Crystal; Space group; Case; Method; Result
Pt6GaBi; P4/mmm; Ge substituting for Ga, 1 in 4; PBE; density of states N(E) averaged over approximately EF ± 0.4 eV 0.528 states/eV per atom
orthorhombic ordered W0.25Mo0.75S2; Pmm2; neutral W antisite on the Mo site (site 2 of 3), 24-atom host supercell, chemical potentials taken from the elemental phases; SevenNet-l3i5+D3(BJ) (machine-learned potential); E_form 0.09 eV